AgO (silver monoxide) (space group No. 88) by r2SCAN + spin-orbit coupling (remark: The undoped crystal's own electrons and holes change the coefficient by 10 μV/K or more up to 10¹⁹ per cm³ at 300 K, up to 10²⁰ at 600 K and up to 10²¹ at 900 K, and the second set's often at heavier doping and lower temperature too. Those values, of which some even have their sign reversed, hang on the gap, and on giving electrons and holes the same relaxation time. r2SCAN usually makes a gap too narrow. HSE06 gives these bands a gap of 0.89 eV) -> undoped thermopower S at 300 K with relaxation time inversely proportional to the DOS -9 μV K⁻¹, undoped thermopower S at 600 K with relaxation time inversely proportional to the DOS -48 μV K⁻¹, undoped thermopower S at 900 K with relaxation time inversely proportional to the DOS -43 μV K⁻¹